Computed values

| crystal | space group | method | remark | E$_{form}$ [eV per atom] |
|---|---|---|---|---|
| ordered LuAlGe₀.₅Si₀.₅ | No. 44 | RPBE+D3 | doubtful: it includes the strain energy of another functional's geometry | -0.52 |